Within BLYP, hexagonal lanthanum oxide (-1% uniaxial deformation along [11-20]) (remark: doubtful) is found to have an orientationally averaged effective hole mass (harmonic average) of 1.502 m_0.